Simulation summary

Q: What does r2SCAN ΔSCF give for a Ti atom (bonded to 5 O at 1.80 to 2.22 Å and 1 N at 2.29 Å; 3.4 Å from the defect's centre; 2.1 Å into the amorphous HfO2 from the electrode's outer plane) at Cl on N's site (in the electrode's outer plane) in a stack of amorphous HfO$_{2}$ film with TiN(001) top and bottom electrodes and 5.2 × 10¹⁴ cm⁻² of extra oxygen (remark: atoms' shifts narrowly missed their lab check; one small model of the interface; the stack has a lower, rebuilt form; includes a wider rearrangement of the stack; atoms move off their sites; a final state screened by an electron from the metal, up to 1 eV under the poorly screened one)?
A: The Ti 2p3/2 core-level binding energy referenced to E$_{F}$ and calibrated against one experimental peak is 456.78 eV and the Ti 2p binding energy shift with respect to the average peak position within the electrode without the defect is 1.72 eV.